Simulation summary

compound, symmetry, case, method, remark, result
Cs4PRb2Sb, "P-6m2, No. 187", -, GGA-PBEsol, -, Voigt–Reuss–Hill shear modulus 4.56 GPa; E_VRH 12.07 GPa; C11 17.64 GPa; C12 10.87 GPa; C13 4.95 GPa; C33 25.42 GPa
AuRh8, "I4/mmm, No. 139", -, SevenNet-l3i5 (machine-learned potential), -, Voigt–Reuss–Hill shear modulus 81.30 GPa; E_VRH 219.5 GPa; C11 363.5 GPa; C12 149.9 GPa; C13 213.8 GPa; C33 314.2 GPa
HfNb3Mo2Ge4, Amm2, -, PET-OMat-S (machine-learned potential), -, Voigt–Reuss–Hill shear modulus 87.38 GPa; E_VRH 224.4 GPa; Poisson's ratio (Voigt–Reuss–Hill average) 0.284; longitudinal wave speed c_L in a polycrystal 5.583 km/s; transverse elastic wave velocity in the polycrystal 3.065 km/s; Debye temperature (elastic) 397.4 K
Ag3SnF7, R3m, -, PET-MAD-S 1.6 (machine-learned potential), -, Voigt–Reuss–Hill shear modulus 15.54 GPa; E_VRH 42.79 GPa; C11 78.01 GPa; C12 42.44 GPa; C13 48.50 GPa; C33 91.13 GPa
Al2C2CrZr3, "P3m1, No. 156", -, PET-OMat-S (machine-learned potential), -, Voigt–Reuss–Hill shear modulus 84.19 GPa; E_VRH 205.8 GPa; C11 229.8 GPa; C12 70.42 GPa; C13 71.27 GPa; C33 227.1 GPa
PbS2, P63mc, -, r2SCAN+rVV10, -, Voigt–Reuss–Hill shear modulus 17.43 GPa; E_VRH 44.73 GPa; C11 98.74 GPa; C12 36.61 GPa; C13 18.39 GPa
cubic NO2, "Im-3, No. 204", -, BEEF-vdW, -, Voigt–Reuss–Hill shear modulus 6.01 GPa; E_VRH 15.27 GPa; C11 23.39 GPa; C12 4.90 GPa; C44 4.48 GPa
C6H22F4N2Sn, P-1, -, PET-MAD-S 1.6+D3(BJ) (machine-learned potential), -, Voigt–Reuss–Hill shear modulus 5.46 GPa; E_VRH 13.82 GPa; Poisson's ratio (Voigt–Reuss–Hill average) 0.265
SrLiP, P63/mmc, on the lattice of SrLiAs, GGA-PBEsol, -, Voigt–Reuss–Hill shear modulus 32.20 GPa; E_VRH 74.07 GPa; C11 84.51 GPa; C12 15.12 GPa; C13 15.34 GPa
Ag2As2CuFeO8, "P-4, No. 81", -, PET-OMat-S (machine-learned potential), doubtful: it relaxed to a cell whose proportions differ from the given one's by over 8%, Voigt–Reuss–Hill shear modulus 14.77 GPa; E_VRH 40.30 GPa; C11 116.1 GPa; C12 75.28 GPa; C13 46.05 GPa; C33 35.31 GPa
Zr3TiSb4, P3m1, -, SevenNet-l3i5 (machine-learned potential), -, Voigt–Reuss–Hill shear modulus 21.55 GPa; E_VRH 59.74 GPa; C11 96.77 GPa; C12 78.23 GPa; C13 86.38 GPa; C33 96.07 GPa
YCuNiGe2, I-4m2, -, MACE-MPA-0 (machine-learned potential), -, Voigt–Reuss–Hill shear modulus 48.30 GPa; E_VRH 126.1 GPa; C11 181.1 GPa; C12 55.97 GPa; C13 83.42 GPa; C33 161.9 GPa